HfWO5 (I4mm), at 10 GPa / PBE / volume 18.0 Å³/atom
TiWO4 (Cmmm, no. 65), uniaxial [010] strain of +0.8% / PBEsol / longest distance from W to its first shell of neighbours 2.023 Å / mean transverse strain -0.149 %
Cd6Se5Te (R3, no. 146), uniaxial [0001] strain of +1% / PET-OMAD-S (machine-learned potential) / energy relative to the unstrained cell 0.503 meV/atom / uniaxial stress, positive in tension 0.569 GPa
BN (Fmm2), -2.4% biaxial strain in the (010) plane / rev-vdW-DF2 / energy relative to the unstrained cell 37.32 meV/atom / mean in-plane stress, positive in tension -29.17 GPa
wurtzite GaAs (P63mc, no. 186) / LDA / elastic constant C33 163.2 GPa / elastic constant C44 36.93 GPa / Poisson's ratio (Hill average) 0.244 / Vickers hardness (empirical estimate) 6.854 GPa / longitudinal speed of sound in a polycrystal 4.976 km/s / transverse speed of sound in a polycrystal 2.896 km/s [measured: GaAs (F-43m): Poisson's ratio = 0.25, longitudinal speed of sound = 5.09 km/s (298 K), transverse speed of sound = 3.35 km/s (single crystal, 300 K, piezoelectrically active shear mode); GaAs (cubic, F-43m): Knoop hardness = 750 kgf/mm², or 7.35 GPa (298 K)]
zinc-blende AlP (F-43m) / PBE / volume 20.9 Å³/atom
Cd2CaAs2 (P-3m1, no. 164), +3% biaxial (0001) strain at constant perpendicular cell length / WC (remark: without LO-TO splitting) / highest zone-center phonon 180 cm-1
Sr2MgWO6 (I4/m), +0.8% uniaxial strain along [001] / PBE / volume 12.9 Å³/atom